First-principles data

According to r2SCAN, O2Pb3Sr9 (space group P-3m1, no. 164) has a shear modulus μ of 31 GPa and a Young's modulus of 73 GPa.
According to r²SCAN+rVV10, Mg2HgSe3 (space group Cc) has a shear modulus μ of 15 GPa and a Young's modulus of 42 GPa.